[mBEEF] Hf4VC5, thin (001)-oriented layer, t_film ≈ 11 Å, surface ∥ parent {100}_cubic, outermost C → B (remark: doubtful): DOS within ~0.2 eV of EF = 0.354 states/eV per atom
[r²SCAN] PdAu2Al6 in Immm, (100) surface, 8.5 Å film: DOS within ~0.2 eV of EF = 0.420 states/eV per atom
[HSE06] Ti2TaMo3 in P4mm, (110) surface, 8.9 Å film: DOS within ~0.2 eV of EF = 0.714 states/eV per atom
[PBEsol] TiPdNiGa (110) surface in F-43m, 4.2-Å-thick slab: DOS within ~0.2 eV of EF = 1.052 states/eV per atom
[r2SCAN+SOC] SrRu2Ge2 in Fddd: DOS within ~0.2 eV of EF = 0.246 states/eV per atom
[HISS] Y2Pt3Cu (10-10) surface in P63/mmc, 4.7-Å-thick slab: DOS within ~0.2 eV of EF = 0.517 states/eV per atom
[MS0] PdAu2Zn2 (10-11) surface in R-3m, 10.8-Å-thick slab: DOS within ~0.2 eV of EF = 0.187 states/eV per atom
[r2SCAN+rVV10+SOC] HfCu4Zn4 (100) surface in I4/mmm, 16.8-Å-thick slab: DOS within ~0.2 eV of EF = 0.341 states/eV per atom
[PBEsol] MgYAu4Zn2, thin (11-20)-oriented layer, roughly 9 Å in thickness, outermost Au sites occupied by Cd: DOS within ~0.2 eV of EF = 0.389 states/eV per atom
[HISS] LaZnGa3 (001) surface in P21/m, 5.7-Å-thick slab: DOS within ~0.2 eV of EF = 0.243 states/eV per atom
[PBEsol] Mg3Si2 (100) surface in P43212, 10.4-Å-thick slab: DOS within ~0.2 eV of EF = 0.324 states/eV per atom
[r2SCAN+SOC] Y2AgSe (110) surface in Cmcm, 11.7-Å-thick slab: DOS within ~0.2 eV of EF = 0.669 states/eV per atom
[PBEsol] Ti2InN, thin (11-20)-oriented layer, thickness: approx. 9 Å, indexing: ordered cell, substitution: Sc for outermost In: DOS within ~0.2 eV of EF = 0.898 states/eV per atom, DOS spin polarization near EF = 2.70 %, largest atomic spin magnetic moment = 0.549 μB
[r2SCAN+SOC] CaAuCuGe2 (100) surface in I-4m2, 10.6-Å-thick slab: DOS within ~0.2 eV of EF = 0.416 states/eV per atom
[r2SCAN+rVV10] Y3RhNi (010) surface in P21/m, 5.9-Å-thick slab: DOS within ~0.2 eV of EF = 0.682 states/eV per atom
[PBEsol] Ta5Sb4 in I4/m: DOS within ~0.2 eV of EF = 0.383 states/eV per atom
[r²SCAN] HfZrAg (100) surface in I4mm, 8.0-Å-thick slab: DOS within ~0.2 eV of EF = 0.955 states/eV per atom
[LDA] Sc2O in I41/amd, (101) surface, 11.9 Å film: DOS within ~0.2 eV of EF = 1.010 states/eV per atom
[PBEsol] IrCo6Ni5 (001) surface in Immm, 15.7-Å-thick slab: DOS within ~0.2 eV of EF = 1.325 states/eV per atom, DOS spin polarization near EF = -53.68 %, largest atomic spin magnetic moment = 1.925 μB
[HSE03] V8Cr (100) surface in I4/mmm, 13.3-Å-thick slab: DOS within ~0.2 eV of EF = 0.911 states/eV per atom
[HSE06] Ag4Cu, (001) film, about 11 Å thick ({103} on the underlying tetragonal axes), with Au for the outermost Ag: DOS within ~0.2 eV of EF = 0.231 states/eV per atom
[rev-vdW-DF2] Ni2CuAl4 in R-3m: DOS within ~0.2 eV of EF = 0.343 states/eV per atom
[PBEsol] La5GaSe4 in I4/m, (100) surface, 19.2 Å film: DOS within ~0.2 eV of EF = 0.529 states/eV per atom
[PBEsol] IrZn8 in I4/mmm: DOS within ~0.2 eV of EF = 0.291 states/eV per atom